Simulation summary

Crystal  Space group  Case  Theory  Remark  Result  lab value
β-cristobalite SiO2  I-42d  -  r²SCAN+D4  doubtful: it includes the strain energy of another functional's geometry  ΔHf -3.1 eV per atom  SiO2 (alpha quartz, P3121): formation enthalpy = -910.94 kJ/mol
trigonal AlB2N2P  P3m1  under biaxial strain of -3% in the (0001) plane  PBEsol  -  incompressibility 223 GPa  -
trigonal Cu-Al compound CuAl2  P-3m1  -  rSCAN  -  DOS near EF (about ±0.2 eV) 0.213 states/eV per atom  -
Hf2TiCN2  P3m1  -  r²SCAN  -  DOS near EF (about ±0.2 eV) 0.290 states/eV per atom; Voigt–Reuss–Hill shear modulus 181.2 GPa; Young's modulus (Voigt–Reuss–Hill average) 440.1 GPa; C11 492.0 GPa; C12 130.7 GPa; C13 148.2 GPa  -